Computed values

Q: What does r2SCAN give for Ti₂GaN (space group P6₃/mmc)?
A: The width of the hyperbolic range of photon energy is 0.00 eV, the chroma C* is 4, the lightness L* is 79, the redness a* is -4, the yellowness b* is 2 and the least plasma energy over polarisations is 3.61 eV.

Q: What does r2SCAN give for HfTiN2 (space group R-3m)?
A: The width of the hyperbolic range of photon energy is 0.00 eV, the chroma C* is 26, the lightness L* is 89, the redness a* is -2, the yellowness b* is 26 and the least plasma energy over polarisations is 6.43 eV.

Task: estimate the r2SCAN result for ThCoSn (space group P-62m).
Answer: width of the hyperbolic range of photon energy 0.00 eV, chroma C* 2, lightness L* 78.4, redness a* 1, yellowness b* -2 and least plasma energy over polarisations 1.58 eV

Task: estimate the r²SCAN+rVV10 result for La2InBi4 (space group P-4m2).
Answer: width of the hyperbolic range of photon energy 0.56 eV, chroma C* 1, lightness L* 77, redness a* -1, yellowness b* 0.0 and least plasma energy over polarisations 1.28 eV

Task: estimate the r2SCAN result for W2AlSi3 (space group P4mm).
Answer: width of the hyperbolic range of photon energy 0.00 eV, chroma C* 3, lightness L* 70.4, redness a* -1, yellowness b* -3 and ratio of the second-greatest to the greatest of the three principal plasma energies 1

Q: What does r²SCAN+rVV10 give for LiSn₄Te₇ (space group P-3m1)?
A: The width of the hyperbolic range of photon energy is 0.00 eV, the chroma C* is 9, the lightness L* is 67, the redness a* is 5, the yellowness b* is -7 and the least plasma energy over polarisations is 1.69 eV.

Q: What does r2SCAN give for TbAu₂Si₂ (space group I4/mmm)?
A: The width of the hyperbolic range of photon energy is 0.00 eV, the chroma C* is 1, the lightness L* is 75.5, the redness a* is -1, the yellowness b* is -1 and the least plasma energy over polarisations is 5.07 eV.

Q: What does r2SCAN give for SrZn₂Sn₂ (space group P2₁/m)?
A: The width of the hyperbolic range of photon energy is 0.42 eV, the chroma C* is 4, the lightness L* is 79, the redness a* is -2, the yellowness b* is -4 and the least plasma energy over polarisations is 1.60 eV.

Q: What does r2SCAN give for NbSe₅ (space group C2/m)?
A: The width of the hyperbolic range of photon energy is 0.37 eV, the chroma C* is 2, the lightness L* is 73, the redness a* is -2, the yellowness b* is 0.0 and the least plasma energy over polarisations is 1.07 eV.

Q: What does r2SCAN give for Hf₂GaC (space group P6₃/mmc)?
A: The width of the hyperbolic range of photon energy is 0.00 eV, the chroma C* is 6, the lightness L* is 74.8, the redness a* is 3, the yellowness b* is 5 and the least plasma energy over polarisations is 2.11 eV.

Q: What does r2SCAN give for Ti4NiBi2 (space group I4/mcm)?
A: The width of the hyperbolic range of photon energy is 0.00 eV, the chroma C* is 3, the lightness L* is 76.5, the redness a* is 2, the yellowness b* is 3 and the least plasma energy over polarisations is 0.94 eV.

Q: What does r2SCAN give for Cu₃V₄O₁₂ (space group Im-3)?
A: The width of the hyperbolic range of photon energy is 0.00 eV, the chroma C* is 5, the lightness L* is 66, the redness a* is 2, the yellowness b* is 5 and the least plasma energy over polarisations is 1.92 eV.

Q: What does r2SCAN give for Ta₃NbC (space group C2/m)?
A: The width of the hyperbolic range of photon energy is 0.00 eV, the chroma C* is 2, the lightness L* is 78.5, the redness a* is 1, the yellowness b* is 2 and the least plasma energy over polarisations is 3.19 eV.

Q: What does r²SCAN+rVV10 give for Ti5O2 (space group C2/m)?
A: The width of the hyperbolic range of photon energy is 0.00 eV, the chroma C* is 4, the lightness L* is 78, the redness a* is 0.00, the yellowness b* is 4 and the least plasma energy over polarisations is 1.71 eV.

Q: What does r2SCAN give for Bi (space group C2/m)?
A: The width of the hyperbolic range of photon energy is 0.00 eV, the chroma C* is 3, the lightness L* is 91, the redness a* is -1, the yellowness b* is 2 and the least plasma energy over polarisations is 7.28 eV.

Task: estimate the r2SCAN result for Th₂Ru₂Pb (space group Cmmm).
Answer: width of the hyperbolic range of photon energy 0.00 eV, chroma C* 4, lightness L* 79, redness a* 2, yellowness b* 3 and least plasma energy over polarisations 2.87 eV

Task: estimate the r2SCAN result for Fe₃Co₄Si (space group I4/mmm).
Answer: width of the hyperbolic range of photon energy 0.00 eV, chroma C* 2, lightness L* 78.1, redness a* 1, yellowness b* 1 and least plasma energy over polarisations 5.76 eV

Q: What does r2SCAN give for Ni2Pa3B2N3 (space group I4/mmm)?
A: The width of the hyperbolic range of photon energy is 0.00 eV, the chroma C* is 8, the lightness L* is 74, the redness a* is 2, the yellowness b* is 7 and the least plasma energy over polarisations is 2.11 eV.

Task: estimate the r2SCAN result for Pt₃Pb₂Te₂ (space group R-3m).
Answer: width of the hyperbolic range of photon energy 0.00 eV, chroma C* 2.2, lightness L* 74, redness a* 1, yellowness b* -2 and least plasma energy over polarisations 2.76 eV

Q: What does r2SCAN give for TmCoGe₂ (space group Cmcm)?
A: The width of the hyperbolic range of photon energy is 0.00 eV, the chroma C* is 5, the lightness L* is 69, the redness a* is 5, the yellowness b* is -3 and the least plasma energy over polarisations is 2.75 eV.

Task: estimate the r2SCAN result for Mg₃Au₂In (space group P-3m1).
Answer: width of the hyperbolic range of photon energy 0.00 eV, chroma C* 4, lightness L* 92.7, redness a* -1, yellowness b* 4 and least plasma energy over polarisations 5.82 eV

Task: estimate the r2SCAN result for Ho₃Pd₂Ga₉ (space group Immm).
Answer: width of the hyperbolic range of photon energy 0.00 eV, chroma C* 3, lightness L* 83, redness a* 0.00, yellowness b* 2.8 and least plasma energy over polarisations 2.70 eV

Q: What does r2SCAN give for molybdenum mononitride (space group P6₃/mmc)?
A: The width of the hyperbolic range of photon energy is 0.00 eV, the chroma C* is 24, the lightness L* is 82, the redness a* is 3, the yellowness b* is 24 and the least plasma energy over polarisations is 3.49 eV.

Task: estimate the r2SCAN result for Fe₁₃Co₃ (space group P4/mmm).
Answer: width of the hyperbolic range of photon energy 0.00 eV, chroma C* 1, lightness L* 77, redness a* 1, yellowness b* 0.0 and least plasma energy over polarisations 5.90 eV